{"compound": "rhombohedral Tl₃MnCr₃Se₈", "space_group": "R-3m", "method": "r²SCAN", "enthalpy of formation [eV atom⁻¹]": -0.7}
{"compound": "rhombohedral BaSrPBr", "space_group": "R3m", "method": "r²SCAN+rVV10", "enthalpy of formation [eV atom⁻¹]": -1.8}
{"compound": "Y2MnRu2", "space_group": "Immm", "method": "r²SCAN", "enthalpy of formation [eV atom⁻¹]": -0.3}
{"compound": "monoclinic C₂₄H₂₂Cl₆N₆O₄Zn", "space_group": "C2", "method": "r²SCAN+rVV10", "enthalpy of formation [eV atom⁻¹]": -0.2}
{"compound": "triclinic CsHI₄", "space_group": "P-1", "method": "r²SCAN+rVV10", "enthalpy of formation [eV atom⁻¹]": -0.6}
{"compound": "BaSr3Sn4O12", "space_group": "Pm", "method": "r²SCAN", "enthalpy of formation [eV atom⁻¹]": -2.5}
{"compound": "hexagonal Sc₃CuAl₃Ge₂", "space_group": "P-62m", "method": "r²SCAN", "enthalpy of formation [eV atom⁻¹]": -0.7}
{"compound": "triclinic Zn₃Sb₂(NH₃)₁₂S₈·2NH₃", "space_group": "P-1", "method": "r²SCAN+rVV10", "enthalpy of formation [eV atom⁻¹]": -0.4}